First-principles data

[r2SCAN+rVV10] C6H10Br2Cl2CuN8 [P21/c]: quadrupole coupling size (Br) = 199 MHz, highest NQR line (Br) = 99.6 MHz, field gradient Vzz (Cl) = 36.1 ×10²¹ V/m², field gradient's asymmetry (Cl) = 0.02, quadrupole coupling size (Cl) = 71.2 MHz, highest NQR line (Cl) = 35.6 MHz
[r²SCAN] RhPd8Pt2 [C2/m]: nearest neighbours (Pd–Pd) = 2.74 Å, nearest neighbours (Rh–Pd) = 2.74 Å, nearest neighbours (Pt–Pt) = 2.75 Å
[r2SCAN+rVV10] RbSnSb [R3m]: field gradient Vzz (Sb) = -13.4 ×10²¹ V/m², field gradient's asymmetry (Sb) = 0.00, quadrupole coupling size (Sb) = 176 MHz, highest NQR line (Sb) = 52.8 MHz
[r2SCAN+U] MnVSbO6 [Pbcn]: electron density of states mass = 0.86 m_e, effective density of conduction states at 300 K = 2e+19 per cm³, distance to the next conduction band of its spin = 0.00 eV, distance to the conduction bottom of the other spin = 0.45 eV, hole mass = 2.5 m_e, hole density of states mass = 4.1 m_e
[r2SCAN+rVV10] InTa3Se6 [P63/mcm]: states at Fermi level with spin-orbit coupling = 0.52 per eV per atom
[r2SCAN+rVV10] C6H3KN8O9 [P-1]: field gradient Vzz (K) = 1.37 ×10²¹ V/m², field gradient's asymmetry (K) = 0.98, quadrupole coupling size (K) = 2.00 MHz, highest NQR line (K) = 1.15 MHz
[r²SCAN] CuAgZn2 [I-4m2]: colour CIELAB (L*) = 87, colour CIELAB (a*) = -1, colour CIELAB (b*) = 8, colour CIELAB (C*) = 8
[HSE] Cr2Ge2O7 [C2/m]: theoretical least direct gap = 4.36 eV
[r²SCAN] PbC4NH5S2 [P-1]: field gradient Vzz (N) = -7.43 ×10²¹ V/m², field gradient's asymmetry (N) = 0.27, quadrupole coupling size (N) = 3.67 MHz, highest NQR line (N) = 3.00 MHz, field gradient Vzz (Pb) = -30.9 ×10²¹ V/m², field gradient's asymmetry (Pb) = 0.08
[r2SCAN+U shifted to the HSE06 gap] Na3VSiO4(BO3) [P21/m]: refractive index at 589 nm (along b) = 1.71, refractive index at 589 nm (at 38° from a) = 1.72, refractive index at 589 nm (at 36° from c) = 1.84
[r²SCAN] Cu7Zn [Fm-3m]: reflectance (450 nm) = 57 %, reflectance (550 nm) = 69 %, reflectance (633 nm) = 79 %, reflectance (650 nm) = 82 %
[r²SCAN] Zr6RuTe2 [P-62m]: field gradient Vzz (Ru) = 18.4 ×10²¹ V/m², field gradient's asymmetry (Ru) = 0.00, quadrupole coupling size (Ru) = 204 MHz, highest NQR line (Ru) = 61.3 MHz, field gradient Vzz (Te) = -8.85 ×10²¹ V/m², field gradient's asymmetry (Te) = 0.00
[r2SCAN+rVV10] Mg3SnTe4 [I-42m]: electron density of states mass = 0.84 m_e, effective density of conduction states at 300 K = 1.9e+19 per cm³, distance to the next conduction band = 0.00 eV, hole mass = 0.76 m_e, hole density of states mass = 3.1 m_e, effective density of valence states at 300 K = 1.4e+20 per cm³
[r²SCAN] NaCu2CmF8 [I422]: formation energy = -2.8 eV per atom
[r²SCAN] Ni3Pd2AuSe8 [R3m]: states at Fermi level with spin-orbit coupling = 0.44 per eV per atom
[r2SCAN+U] AgNiF5 [C2/c]: distance to the next valence band of its spin = 0.00 eV